We ran DFT-r2SCAN on Sr2AlRuO6 (space group Fm-3m) and found that its maximum spin moment within an atomic sphere is 1.48 μB.
When CuPdP2O7 (space group C2) is calculated with r2SCAN+U, the maximum spin moment within an atomic sphere is 0.77 μB.
When PdCm2O4 (space group Cmce) is calculated with DFT-r2SCAN, the maximum spin moment within an atomic sphere is 6.30 μB and the energy change from the most favourable altermagnetic order to the most favourable competing order is -9.2 meV per magnetic atom.
When ZrTiAl (space group Cmcm) is calculated with DFT-r2SCAN, the maximum spin moment within an atomic sphere is 0.44 μB.